Within r²SCAN, tetragonal pentatungsten trisilicide (T/K = 600) (remark: metallic, and in good metals electrons carry most of the heat; the lattice part leaves out scattering by electrons, so may be too high) is found to have a phonon thermal conductivity along the a axis of 5.6 W/(m·K), a κph ∥ b of 5.6 W/(m·K) and a lattice thermal conductivity along the c axis of 6.7 W/(m·K).
Cs2Ni3S4 (Fmmm) was studied in r²SCAN, where its Cs-projected mean phonon frequency equals 62 cm⁻¹, its Ni-projected mean phonon frequency equals 206 cm⁻¹ and its S-projected mean phonon frequency equals 263 cm⁻¹.
Within HSE06 with spin–orbit coupling, holes in alpha-quartz-type boron arsenate (remark: The holes are so heavy that they may hop rather than move in bands, which the calculation assumes) is found to have a 300 K Seebeck coefficient when doped to 1e+18 carriers per cubic centimeter of 808 uV/K, a 300 K Seebeck coefficient when doped to 1e+19 carriers per cubic centimeter of 610 uV/K, a 300 K Seebeck coefficient when doped to 1e+20 carriers per cubic centimeter of 412 uV/K and a 300 K Seebeck coefficient when doped to 1e+21 carriers per cubic centimeter of 216 uV/K.
Within r2SCAN with spin–orbit coupling, LaYCrN4 (P21/m) is found to have an undoped electrical conductivity over relaxation time at 900 K of 0.00038 ×10¹⁸ per Ω m s.